DFT results

Crystal & Space group & Method & Remark & Result \\
\hline
PbPt2Yb & #51 & r2SCAN+rVV10 & the magnetic order is undecided & largest atom-resolved magnetic moment 0.34 μB; spontaneous magnetization 0.00 T; abs((N_↑ − N_↓)/(N_↑ + N_↓)) at EF 0.0 %; energy by which FM order is favored over the best competing order -1 meV per magnetic atom \\
cubic Laves phase Ru2La & - & r2SCAN & the magnetic order is undecided & largest atom-resolved magnetic moment 0.18 μB; spontaneous magnetization 0.06 T; abs((N_↑ − N_↓)/(N_↑ + N_↓)) at EF 43 %; energy by which FM order is favored over the best competing order 2 meV per magnetic atom \\
NiUAs2 & #129 & r2SCAN & - & largest atom-resolved magnetic moment 2.18 μB; spontaneous magnetization 0.00 T; abs((N_↑ − N_↓)/(N_↑ + N_↓)) at EF 0.0 %; energy by which FM order is favored over the best competing order -12 meV per magnetic atom \\
MoTaS4 & #51 & r2SCAN & - & largest atom-resolved magnetic moment 0.27 μB; spontaneous magnetization 0.00 T; energy by which FM order is favored over the best competing order -13.4 meV per magnetic atom \\